Simulation summary

Formula	Symmetry	System	Functional	Volume [Å³ per atom]
ordered Ge0.5Si0.5HfSb	P-4m2, no. 115	-	r²SCAN+D3(BJ)	19.9
B2CO	I-42d, no. 122	-	DFT-PBEsol	6.4
ordered Hf0.5Zr0.5Se1.25Te0.75	Pm, no. 6	-	r²SCAN+D3(BJ)-ATM	27.9
SnTaNbSO5	Cm, no. 8	-	DFT-r2SCAN	16.7
Al3BN2P2	P3m1, no. 156	-	TM	13.0
ordered Mg0.25Cd0.25Zn0.5Se	I-42m, no. 121	-	DFT-HSE06	25.3
ordered In0.5Ga0.5P0.5As0.5	R3m, no. 160	under biaxial strain of -1.5% in the (0001) plane	MS-B86bl	24.2
NbCu3	I4/mmm, no. 139	-	OFR2	13.0